DFT results

compound & system & theory & remark & core-level Ni 2p3/2 binding-energy shift (relative to the substrate's own line) [eV] \\
\hline
pristine Ni(111) & surface Ni atom (bonded to H and 9 Ni, and to N of the adsorbate; 0.2 Å above the adsorbate-free surface's top heavy atom) beside the adsorbed product of the step N2H4 → NHNH2* + H* (N2H4 dissociates at a bond to H), coverage 1.20 per nm² & RPBE ΔSCF on r2SCAN+rVV10 geometries & the product may have lower forms; about the mean of a spin-split line & 0.14 \\